First-principles data

Q: What does LDA give for zinc-blende CdTe [F-43m] (+1.6% uniaxial strain along [110], other dimensions held)?
A: The strain energy per atom is 1.701 meV per atom and the axial stress under uniaxial loading (tensile positive) is 1.087 GPa.

Task: estimate the PET-OMat-S (machine-learned potential) result for SiO2 [Ibam] (-3.6% equibiaxial strain in (010), other strain components zero).
Answer: strain energy per atom 10.45 meV per atom and mean in-plane stress σ∥ (positive = tensile) -3.740 GPa